DFT results

When Zn replacing Na (ZnNa) in NaScO2 (space group R-3m) (under +4.5% of biaxial strain in the (0001) plane, 1 in 7) is calculated with PBE (remark: doubtful: it includes the strain energy of another functional's geometry), the substitutional energy is 3.21 eV.
When Li replacing Mg (LiMg) (site 2 of 2) in ordered Mg2Ge0.5Sn0.5O4 (space group P3m1) (1 in 8) is calculated with LDA, the substitutional energy is 4.53 eV.
We ran SevenNet-0 (machine-learned potential) on Ge replacing Ru (GeRu) in LaSc2RuO6 (space group R3) (1 in 4) and found that its substitutional energy is -1.89 eV.
When Hf replacing Nb (HfNb) (next to 3 C and 3 N) in Nb3CN2 (space group P-6m2) (1 in 12) is calculated with SevenNet-0 (machine-learned potential), the substitutional energy is -0.94 eV.
We ran PET-OMat-S (machine-learned potential) on Ge replacing Si (GeSi) (site 1 of 4) in Ti3IrSi4 (space group Pm) (1 in 16) and found that its substitutional energy is 0.48 eV.
When N replacing O (NO) in rutile IrO2 (1 in 16) is calculated with SevenNet-l3i5 (machine-learned potential), the substitutional energy is 2.55 eV.
We ran PBE on a substitutional As dopant (AsIn) in In (space group Im-3m) (1 in 32) (remark: doubtful: the k-mesh, or the interpolation on it, may be too coarse) and found that its substitutional energy is -0.04 eV.
When Bi replacing Sn (BiSn) (4-fold site) in Sn2Si4C5Ge (space group Pm) (1 in 4) is calculated with r2SCAN, the substitutional energy is 0.88 eV.
We ran r2SCAN+SOC on In replacing Pb (InPb) (site 1 of 2) in Pb4SnSe5 (space group C2/m) (1 in 12) (remark: doubtful: it includes the strain energy of another functional's geometry) and found that its substitutional energy is 0.27 eV.
We ran SevenNet-l3i5 (machine-learned potential) on Br replacing S (BrS) (next to 3 Nb) in NbSnS4 (space group P-3m1) (1 in 16) (remark: doubtful: it includes the strain energy of another functional's geometry) and found that its substitutional energy is -0.65 eV.
We ran r2SCAN+rVV10 on O replacing P (OP) (site 1 of 4) in Cu4SnP10 (space group R3m) (1 in 20) (remark: doubtful: it includes the strain energy of another functional's geometry) and found that its substitutional energy is -0.22 eV.
We ran PBEsol on Se replacing As (SeAs) in cubic BAs (1 in 16) (remark: doubtful) and found that its substitutional energy is 1.64 eV.
We ran MACE-MPA-0 (machine-learned potential) on Sb substituting for Si (next to 2 Ge and 2 Si) in Si2CGe (space group Pmm2) (1 in 16) (remark: doubtful: it relaxed to a cell whose proportions differ from the given one's by over 8%) and found that its substitutional energy is 0.79 eV.
When Rb replacing Ba (RbBa) in BaSrNiWO6 (space group F-43m) (1 in 4) is calculated with PBEsol (remark: doubtful), the substitutional energy is 3.96 eV.
We ran PBE+D3(BJ) on P replacing S (PS) in ordered In0.75Ga0.25Se0.75S0.25 (space group P3m1) (1 in 4) and found that its substitutional energy is 1.83 eV.
When Cd replacing In (CdIn) (site 4 of 4) in In2AlSb3 (space group P3m1) (1 in 12) is calculated with PET-OMat-S (machine-learned potential), the substitutional energy is 0.35 eV.
We ran PBEsol on P replacing S (PS) (site 2 of 2) in BiNb2SbS4 (space group P-3m1) (1 in 16) (remark: doubtful: it includes the strain energy of another functional's geometry) and found that its substitutional energy is 1.34 eV.
We ran PET-OMAD-S (machine-learned potential) on a substitutional Sn dopant (SnMo) in body-centered cubic Mo (1 in 32) and found that its substitutional energy is 0.62 eV.
When B replacing N (BN) in ε-TaN (space group P-62m) (1 in 18) is calculated with PBE (remark: doubtful: it includes the strain energy of another functional's geometry), the substitutional energy is 2.57 eV.
We ran MACE-MPA-0 (machine-learned potential) on Sn replacing Ga (SnGa) in ordered InGa0.5Al0.5O3 (space group R3) (1 in 4) and found that its substitutional energy is 1.25 eV.
We ran r2SCAN on Sb replacing Ge (SbGe) in ordered CdSn0.5Ge0.5O3 (space group R3) (1 in 4) (remark: doubtful: it includes the strain energy of another functional's geometry) and found that its substitutional energy is 1.21 eV.
When Bi substituting for In in PtIn2 (space group Fm-3m) (1 in 16) is calculated with PBE, the substitutional energy is 0.47 eV.
We ran PBE+D3(BJ) on Bi replacing Sn (BiSn) in t-BaSnF4 (1 in 4) and found that its substitutional energy is 2.28 eV.
When Sb replacing Te (SbTe) (site 2 of 3) in ordered PtS0.5Se0.75Te0.75 (space group P3m1) (1 in 9) is calculated with PET-OMat-S (machine-learned potential) (remark: doubtful: it includes the strain energy of another functional's geometry), the substitutional energy is -0.04 eV.
We ran r2SCAN+D3(BJ) on Sn replacing Ga (SnGa) in In2GaSb3 (space group Cm) (1 in 5) (remark: doubtful: it includes the strain energy of another functional's geometry) and found that its substitutional energy is 0.68 eV.
We ran PET-OMat-S (machine-learned potential) on Ag replacing Pd (AgPd) in ThPd (space group Pnma) (1 in 16) and found that its substitutional energy is 1.48 eV.
When Nb replacing vanadium (Nb(V)) in V2HfMoO8 (space group Cmmm) (1 in 4) is calculated with r2SCAN (remark: doubtful: it includes the strain energy of another functional's geometry), the substitutional energy is -0.81 eV.
When Nb substituting for W in WMoS4 (space group P-6m2) (1 in 4) is calculated with PBE (remark: doubtful: it includes the strain energy of another functional's geometry), the substitutional energy is -0.58 eV.
When Ta replacing Hf (TaHf) (site 3 of 4) in ordered HfS0.5Se0.75Te0.75 (space group P3m1) (1 in 12) is calculated with MACE-MPA-0 (machine-learned potential) (remark: doubtful: it includes the strain energy of another functional's geometry), the substitutional energy is 1.64 eV.
We ran r2SCAN+rVV10 on Sn replacing In (SnIn) in corundum-type In2O3 (space group R-3c) (1 in 16) and found that its substitutional energy is 0.64 eV.
When Te substituting for I (site 1 of 2) in 4H-CdI2 (space group P63mc) (1 in 16) is calculated with PBE+D3(BJ), the substitutional energy is 2.02 eV.
When Bi substituting for Te in MoSeTe (space group P-6m2) (1 in 8) is calculated with PBE+D3(BJ), the substitutional energy is 1.21 eV.